crystal & symmetry & case & theory & remark & result \\
\hline
perovskite SrZrO3:La,N (1 La_Sr + 1 N_O per 8 f.u.) & - & lowest-energy configuration found, zero stress, space group Pm, pseudocubic axes with a ≤ b ≤ c & DFT-PBEsol & not checked against measurements; the cell is polar, so this may be a frozen ferroelectric's response; includes local shifts around the defects & ionic polarisation using formal charges 1.6 μC/cm² \\
gaseous NiBr(NH2) & - & name: amidobromonickel & G0W0@ωB97X-D3(BJ)//ωB97X-D3(BJ) & not checked against measurements & binding energy of occupied level 1, counted from the highest, with levels of like energy grouped 9.9 eV; binding energy of occupied level 2, counted from the highest, with levels of like energy grouped 10.0 eV; binding energy of occupied level 3, counted from the highest, with levels of like energy grouped 10.0 eV; binding energy of occupied level 4, counted from the highest, with levels of like energy grouped 10.6 eV; binding energy of occupied level 5, counted from the highest, with levels of like energy grouped 10.7 eV; binding energy of occupied level 6, counted from the highest, with levels of like energy grouped 11.1 eV \\
vapor-phase ligand metathesis of Mo(CH3)3Cl2 with Al(CH3)3 giving Mo(CH3)4Cl and Al(CH3)2Cl & - & - & ωB97X-D3(BJ) & - & reaction entropy ΔSr (298 K, 1 bar) -3.9 J/(mol K); reaction zero-point energy change ΔE_ZPE 6.2 kJ/mol \\
Langmuir–Hinshelwood step between Ir(hfac)* and O* forming Ir* and CF3C(O)2CHC(CF3)O* on Ir(100) & - & hfac: hexafluoroacetylacetonate & optB88-vdW//rev-vdW-DF2 & this method puts whole depositions too far uphill & reaction energy relative to isolated adsorbed species, without coadsorbate interactions 0.43 eV \\
amorphous In-Zn mixed oxide with a molar In-to-Zn ratio of 2:1 & - & O atom (bonded to 2 In and 1 Zn at 1.93 to 2.14 Å), no defects, quench #3 & r2SCAN with semicore states & such values missed their lab check; a learned potential made the glass & electric quadrupole coupling constant C_Q of the O-17 nucleus 4.94 MHz \\
Ti2AlN & #194 & Mn diffusing by the vacancy mechanism, occupying the Al lattice site, associated with a missing Al atom & RPBE on r2SCAN geometries & the same calculation in r2SCAN missed its lab check & Ea for diffusion at constant cv 0.75 eV \\
NiCl2* on NiSi2(111) (Si-terminated) with 8.7 Cl per nm² pre-adsorbed & - & 1.15 nm² surface supercell & rev-vdW-DF2 & the surface itself rearranges & net QTAIM charge on the adsorbate -1.27 e; work-function difference between the surface with and without the adsorbate -0.15 eV; highest harmonic wavenumber of the adsorbate 319 1/cm \\
LuCu2 & #74 & - & r2SCAN + SOC & not checked against measurements & ballistic conductance per unit area across the (111) plane 0.698 ×10¹⁵ S/m²; mean ballistic G/A, averaged over all planes 0.626 ×10¹⁵ S/m² \\
gas-phase proton-transfer reaction Al(OH)2F + H2O → Al(OH)3 + HF & - & - & r2SCAN-D4//ωB97X-D3(BJ) & - & ΔHr(T = 298 K) 46.5 kJ/mol \\
As vacancy with added N near the Al2O3/As-terminated In0.5Ga0.5As(001) interface & - & depth 1.1 Å in the In0.5Ga0.5As, upper As-terminated (001) face against Al2O3, interface 1 & DFT (r2SCAN) & one site in one model; not checked against measurements & dissociation energy for release of a free N atom, defect charge q = 0 in both initial and final states 5.82 eV; binding energy relative to an isolated N atom (positive if bound) with the Fermi level at the valence band maximum of In0.5Ga0.5As 5.16 eV; energy cost of removing the bound N as a free atom with EF at mid-gap of In0.5Ga0.5As 5.26 eV; energy cost of removing the bound N as a free atom with EF at the conduction band edge of In0.5Ga0.5As 5.35 eV \\
amorphous In-Ga oxide (In:Ga = 3:1) & - & O atom (bonded to 4 In; 3.19 Å from the defect) at an O vacancy (charge 0; the missing O was bonded to 3 In; nearest metals In at 1.6 Å, In at 2.2 Å, In at 2.6 Å, In at 2.8 Å and Ga at 3.0 Å) & LAK on r2SCAN geometries & such values missed their lab check; a learned potential made the glass & electric quadrupole coupling constant C_Q of the O-17 nucleus 3.62 MHz \\
amorphous SiO2 with one OH group to six Si, containing one interstitial Ni atom & - & midgap Fermi level & DD-PBE0 on r2SCAN geometries & not checked against measurements; the glass is a bond-switching model & charge state with the lowest formation energy 1 e \\
SiHCl2 adsorbed on Si-terminated TaSi2(10-12) precovered with 7.9 Br per nm² & - & 1.53 nm² cell & optB88-vdW//rev-vdW-DF2 & the same calculation in rev-vdW-DF2 missed its lab check on clean surfaces; the surface itself rearranges; the layer rearranges into a higher form than its reference, and a lower one may exist; the layer has a lower arrangement that the search missed; may include a further rebuilding of the surface & ΔE_form with HCl, SiH4 and H2 gases as the energy reference -1.31 eV \\
amorphous Ga-Zn mixed oxide with a molar Ga-to-Zn ratio of 2:1 & - & Zn atom (bonded to 4 O; 3.14 Å from the defect) at interstitial H (charge -1; as H on metal; nearest metals Ga at 1.5 Å, Ga at 2.6 Å, Ga at 2.8 Å, Ga at 3.1 Å and Zn at 3.1 Å) & DFT (r2SCAN) & such values missed their lab check; a learned potential made the glass; usually not the lowest form at this charge; includes a lasting rearrangement of the glass; the sign means little, as η is near 1 & nuclear quadrupole coupling constant C_Q of ⁶⁷Zn -15.8 MHz; electric field gradient asymmetry parameter 0.99 \\
aqueous cleavage of the Si-Si bond of Si(OH)2-Si on an edge of a ten-atom cage cut from silicon and capped with H, as on a (100) face (a cluster model of silicon) by acid hydrolysis with H3O⁺ & - & 3 extra explicit H2O, [etchant] = 1 M, direct route, no adduct & ωB97M-V/C-PCM//B3LYP-D4 & this method missed its lab check; probably too high, as the hydronium must stay beside the bond & ΔG of the reactant complex vs. separated reactants (25 °C) 36.0 kJ/mol; ΔG‡ relative to separated reactants at 25 °C (TS1: Si–O forming, Si–Si breaking, H transfer) 141.3 kJ/mol; intermediate free energy referenced to the free reactants (bond broken, entering group bonded to the centre, 25 °C) 138.5 kJ/mol; ΔG(separated reactants → product complex) at 25 °C -47.8 kJ/mol \\
fluorine-passivated α-Al2O3(0001) with 15.3 fluorine atoms per nm² & - & ligand transfer F* + SiH2Cl2 → Cl* + SiH2FCl, which hands Cl to a top Al atom (originally bonded to 3 O and 3 F), surface unit cell of 1.37 nm² & RPBE//r2SCAN+rVV10 & not checked against measurements; a surface atom is also pulled from its site; the product has a lower form & net reaction energy including product desorption, relative to the separated reactants 1.59 eV; energy change on desorption of the gaseous product -0.09 eV \\
m-zirconium oxide & - & Si incorporated on the Zr sublattice complexed with a native O interstitial, charge +1, spin 1/2, about C1 symmetry, nucleus: O with 1 Si at 1.78 Å and 2 Zr at 2.10 to 2.22 Å, 2.3 Å from the atom with the most spin & DD-PBE0 on HSE06 geometries & - & a_iso(¹⁷O) -13.7 MHz; anisotropic part b of the ¹⁷O hyperfine interaction (A∥ = a_iso + 2b) -13.8 MHz; ¹⁷O quadrupole coupling constant -3.05 MHz; spin density integrated over the atom's Voronoi cell 0.079 electrons \\
the reactant complex of the gas-phase abstraction Nb(CH3)3Cl2 + OH → Nb(CH2)(CH3)2Cl2 + H2O & - & doublet & ωB97X-D3(BJ) & - & scissile C–H bond distance 1.10 Å; C-H MBO (bond broken on reaction) 0.92; O-H internuclear distance for the bond formed in going from reactants to products 2.51 Å; MBO of the O–H bond that forms in the reaction 0.00 \\
the aqueous conversion of [Zr(C9H6NO)(OH)3(H2O)] (distorted octahedral, singlet, ligand bound by 1 phenolic O and 1 ring N) to [Zr(C9H7NO)(OH)4(H2O)] (octahedral, singlet, ligand bound by 1 phenolic O, protonated at ring N) & - & balanced by liquid water; ligand, in any protonation state: 8-hydroxyquinolinate & ωB97M-V/SMD//B3LYP-D4 with no outer waters & not checked against measurements & standard Gibbs free energy change at 25 °C 32.6 kJ/mol \\
MnCl2(10-14) & - & reaction Mn* + 2 Cl* + 2 HNMe2(g) → Mn vacancy + Mn(NMe2)2(g) + 2 HCl(g) at a top Mn atom (originally bonded to 5 Cl), 1.58 nm² cell & r2SCAN+rVV10 & this method missed its lab check on which materials etch & ΔE_rxn per atom removed (overall reaction) 5.54 eV \\
a-HfO2/ML-WS2 & - & W atom (bonded to 5 S at 2.37 to 2.41 Å; 2.4 Å from the defect's centre; 3.0 Å into the monolayer WS2 from the other interface) at an S vacancy (charge -1; spin moment 1 μB; 1.5 Å into the monolayer WS2 from the interface) in a stack & HSE06 ΔSCF on HSE06+D3(BJ) geometries & atoms' shifts narrowly missed their lab check; one small model of the interface; the mean of any spin-split line & ΔBE W 4f vs. the mean reference line in pristine monolayer WS2 -0.93 eV \\
free-standing HfO2 slab (parent phase: non-polar orthorhombic Pbcn, orientation: (111), cation layers: 5) & - & clean surfaces, biaxial strain ε = -1.5%, indices of the 4.9 × 5.7 × 5.2 Å bulk cell & r2SCAN+rVV10 & the same calculation in HSE06 missed its lab check; it may have no barrier to the lower form; only metastable; the k-mesh can miss a band edge & ionization energy from the bulk VBM at the surface with the higher vacuum level 7.70 eV; ionization energy from the bulk VBM at the surface with the lower vacuum level 7.55 eV \\
MoF6 adsorbed on bare wurtzite ZnO(10-10) & - & coverage 0.75 per nm², reacted: split into MoOF5 (with O from the surface, on Zn) and F (on Zn), 1 Mo-F bond opened & RPBE-D3//r2SCAN+rVV10 & not checked against measurements; other products may be lower & reactive adsorption energy E_ads vs. gas-phase adsorbate (more negative = stronger binding) -2.68 eV \\
amorphous In-Ga-Zn-O (In:Ga:Zn = 5:1:3) & - & In atom (with a share of the trapped electrons; neighbours O at 2.09, 2.17, 2.28 and 2.35 Å; nearest metal In at 2.76 Å; 1.84 Å from the defect) at an O vacancy with one H 2.4 Å away (charge -1; as H on metal; the missing O was bonded to 2 In, 1 Ga and 1 Zn; the metals nearest to the vacant site are In at 1.5 Å, In at 1.8 Å, Zn at 2.6 Å, Ga at 2.9 Å and Zn at 3.7 Å) & LAK on r2SCAN geometries & such values missed their lab check, which had only other elements; a learned potential made the glass; it may ionize in a larger cell; metals trap two of the electrons, and in HSE06 such forms are almost never as stable as charge +1 & ¹¹⁵In nuclear quadrupole coupling constant (C_Q) -200 MHz; electric field gradient asymmetry parameter 0.52 \\
bare TiN (100) substrate & - & surface N atom (bonded to 5 Ti, and to Zn of the adsorbate; level with the adsorbate-free surface's top heavy atom) beside intact adsorbed ZnMe2, at a coverage of 0.86/nm² & r2SCAN ΔSCF on r2SCAN+rVV10 geometries & its lab check passed, but had no case like this & BE(N 1s) relative to the Fermi edge with single-line experimental calibration 397.08 eV; binding energy offset of the nitrogen 1s photoemission peak from the substrate's own peak -0.14 eV; initial-state term of ΔEB(N 1s) relative to the substrate line -0.09 eV; final-state (screening) contribution to the N 1s binding energy shift from the substrate line -0.05 eV \\
shorted parallel-plate capacitor made of (0001)-oriented WZ Al0.67Sc0.33N and (111)-oriented, tantalum-terminated TaN electrodes & - & 8 cation planes thick, ordered alloy with zigzag chains of the rarer cation, rock-salt TaN strained to fit the film, abrupt single-domain model, polarized from bottom to top, with one N moved from the film's outermost layer into the electrode at the bottom interface, one per 55 Å², neutral cell, planes counted from the interface that the polarization points away from & r2SCAN+rVV10 & not checked against measurements; the electrode is strained by up to 5.4%; an electrode reconstructed & average cation charge from Bader analysis in cation layer 7 2.22 e; average cation charge from Bader analysis in cation layer 8 1.68 e \\
lanthanum interstitial in hydrogenated SiCN glass, 21 at.% hydrogen & - & midgap Fermi level & DD-PBE0 on r2SCAN geometries & not checked against measurements; the glass is a bond-switching model; the guest binds to a flaw of the glass in some cells & charge state with the lowest formation energy 1 e \\
isolated Re atom on free-standing monolayer h-BN with a four-atom hole (one N and its 3 neighbours) passivated by one H on each of its 6 rim atoms & - & - & rev-vdW-DF2 on r2SCAN+rVV10 geometries & the same calculation in r2SCAN+rVV10 missed its lab check & energy at the top of the pass-through barrier, relative to the atom far from the sheet 0.93 eV; ΔETS for passing through the sheet (ref. adatom on pristine sheet) 1.12 eV \\
pristine β-Si3N4(10-10) & - & surface Si atom (bonded to 3 N; 0.2 Å below the adsorbate-free surface's top heavy atom; Si-N 1.64 to 1.67 Å) beside reacted SiCl4 (split into Cl2Si (on N) and 2 × Cl (on Si)), at a coverage of 0.76/nm² & r2SCAN ΔSCF on r2SCAN+rVV10 geometries & its lab check passed, but had no case like this; other products may be lower & Si 2p3/2 binding energy (referenced to the vacuum level of the adsorbate-free surface, calibrated to one measured line) 108.44 eV; binding energy offset of the silicon 2p3/2 photoemission peak from the substrate's own peak 1.06 eV; initial-state term of ΔEB(Si 2p3/2) relative to the substrate line 1.10 eV; final-state (screening) contribution to the Si 2p3/2 binding energy shift from the substrate line -0.04 eV \\
the reaction Si3H8* → SiH3SiH2* + SiH3* on Si-terminated tetragonal WSi2(112) precovered with 12.9 O per nm² & - & 1.24 nm² cell & harmonic transition-state theory on RPBE//rev-vdW-DF2 & the surface itself rearranges; the layer rearranges into a higher form than its reference, and a lower one may exist; may include a further rebuilding of the surface; a lower path may have been missed; no saddle, and the path may rise further & log₁₀(k_−1/s⁻¹), reverse step, per site with θ = 1 for each reacting adsorbate, T = 300 °C -6.9; common logarithm of the reaction probability per surface collision from the gas phase at 300 °C, layer blocking not included -32.9 \\
β-Ga2O3 & C2/m & Ca on Ga's site next to Fe on Ga's site, charge +1, spin 3/2, on the Ga site with 6 O at a mean 2.00 Å and the Ga site with 6 O at a mean 2.00 Å, about C1 symmetry, nucleus: Ga with 6 O at 1.91 to 2.11 Å, 3.06 Å from the atom with the most spin & DD-PBE0 on HSE06 geometries & the ground state is unsure & ⁶⁹Ga quadrupole coupling constant 14.2 MHz; spin density integrated over the atom's Voronoi cell 0.002 electrons \\
regular near-interface Si-Si bond in SiO2/Si(001) after N addition (model 2) & - & 1.9 angstroms inside the silicon from interface 1 & DFT (r2SCAN) & one site in one model; not checked against measurements & dissociation energy for release of a free N atom, defect charge q = 0 in both initial and final states 5.76 eV \\